PET-OMAD-S (machine-learned potential) run on K1 La1 O6 Ti2 (#123), biaxial ε_∥ = +2%, (001) plane finished: total energy per atom referenced to zero strain = 10.36 meV per atom, average in-plane normal stress (+ tensile, − compressive) = 6.465 GPa
GFN1-xTB (tight binding) run on Co3 Ni1 Si8 (#166), under biaxial strain of +3% in the (0001) plane, other dimensions fixed finished: total energy per atom referenced to zero strain = 24.03 meV per atom, average in-plane normal stress (+ tensile, − compressive) = 8.314 GPa
GFN1-xTB (tight binding) run on rock salt AgCl (#225), under biaxial strain of +2% in the (001) plane, other dimensions fixed finished: total energy per atom referenced to zero strain = 7.320 meV per atom, average in-plane normal stress (+ tensile, − compressive) = 2.516 GPa
CHGNet 0.3.0 (machine-learned potential) run on rhombohedral LaFeO3 (R-3c), -1.5% biaxial strain in the (0001) plane finished: total energy per atom referenced to zero strain = 4.586 meV per atom, average in-plane normal stress (+ tensile, − compressive) = -3.962 GPa
MACE-MPA-0 (machine-learned potential) run on Co1 Sb2 (#58), biaxial ε_∥ = -3%, (010) plane finished: total energy per atom referenced to zero strain = 21.96 meV per atom, average in-plane normal stress (+ tensile, − compressive) = -5.845 GPa
PET-OMAD-S+D3(BJ) (machine-learned potential) run on Ge1 O6 Si2 (#21), -1.5% uniaxial deformation along [001] finished: total energy per atom referenced to zero strain = 0.731 meV per atom, longitudinal stress in uniaxial tension (+) or compression (−) = -1.055 GPa
DFT-PBEsol run on Si3 Sn1 (#160), +1.5% [112̄0] uniaxial strain, lateral dimensions fixed finished: total energy per atom referenced to zero strain = 2.230 meV per atom, longitudinal stress in uniaxial tension (+) or compression (−) = 2.006 GPa
PET-OMat-S (machine-learned potential) run on MgZn2O3 (Cm), +1.6% biaxial strain in the (001) plane finished: total energy per atom referenced to zero strain = 3.997 meV per atom, average in-plane normal stress (+ tensile, − compressive) = 3.115 GPa
PBE+D3(BJ) run on Mo4 S1 Se3 Te4 (#156), biaxial ε_∥ = +0.8%, (0001) plane finished: total energy per atom referenced to zero strain = 1.374 meV per atom, average in-plane normal stress (+ tensile, − compressive) = 1.471 GPa
DFT-PBEsol run on H1 Se1 Y1 (#187), -2.4% uniaxial deformation along [112̄0] finished: total energy per atom referenced to zero strain = 5.326 meV per atom, longitudinal stress in uniaxial tension (+) or compression (−) = -4.235 GPa
PET-OMat-S (machine-learned potential) run on Nb1 P1 (#109), under biaxial strain of -3% in the (110) plane, other dimensions fixed finished: total energy per atom referenced to zero strain = 44.36 meV per atom, average in-plane normal stress (+ tensile, − compressive) = -15.87 GPa
PBEsol+D3(BJ) run on As3 Rb1 Zn4 (#123), +1.6% uniaxial deformation along [110] finished: total energy per atom referenced to zero strain = 0.778 meV per atom, longitudinal stress in uniaxial tension (+) or compression (−) = 0.796 GPa
DFT-PBEsol run on Co1 Ga2 Mn1 (#139), -2.25% [001] uniaxial strain, lateral dimensions fixed (remark: doubtful) finished: total energy per atom referenced to zero strain = 3.867 meV per atom
DFT-PBEsol run on Al1 As6 Ga3 In2 (#157), under +3% shear between [112̄0] and [0001] finished: total energy per atom referenced to zero strain = 1.887 meV per atom, shearing stress = 0.822 GPa
PET-OMAD-S+D3(BJ) (machine-learned potential) run on brookite TiO2 (Pbca), -1.5% uniaxial strain along [010] finished: total energy per atom referenced to zero strain = 1.139 meV per atom, longitudinal stress in uniaxial tension (+) or compression (−) = -2.230 GPa
GFN1-xTB (tight binding) run on Ga1 In3 N4 (#8), under biaxial strain of +2.4% in the (001) plane, other dimensions fixed finished: total energy per atom referenced to zero strain = 10.25 meV per atom, average in-plane normal stress (+ tensile, − compressive) = 4.003 GPa